Simulation summary

When HfTi₂S₆ (#148) (cell parameters taken from HfZr₂S₆) is calculated with HSE06+D3, the theoretical band gap Eg is 1.4 eV. When HgCd₆SeTe₆ (#160) is calculated with PBEsol, the elastic constant C44 is 12.10 GPa, the ν (Hill average) is 0.352, the polycrystalline longitudinal sound velocity is 3.153 km s⁻¹, the polycrystalline transverse sound velocity is 1.507 km s⁻¹ and the elastic Debye temperature θD is 156.8 K. When YNbO4 (P2/c) (+2.4% uniaxial strain along [100], other dimensions held) is calculated with HSE06, the lowest ω_opt(Γ) (< 0 if imaginary) is 131.3 cm-1. When Hf2V2CN3 (Cmmm) is calculated with HSE06, the lowest ω_opt(Γ) (< 0 if imaginary) is 134.4 cm-1.